Q: What does SOGGA give for Ti<sub>2</sub>Cu<sub>3</sub> (P4/nmm) (shear strain of +3.38% between the [100] and [001] directions)?
A: The magnetic moment is 0.1 μB/atom.

Q: What does r2SCAN+rVV10 give for Pd<sub>2</sub>Cu<sub>7</sub>Sn<sub>3</sub> (Imm2)?
A: The density of states within about 0.4 eV of the Fermi level is 0.300 states/eV per atom.

Q: What does GGA-PBEsol give for Rb<sub>2</sub>LiAsF<sub>6</sub> (Fm-3m) (-1.2% [001] uniaxial strain)?
A: The volume is 15 Å³/atom.

Task: estimate the HISS result for GdPdGa (P-62m).
Answer: volume 20 Å³/atom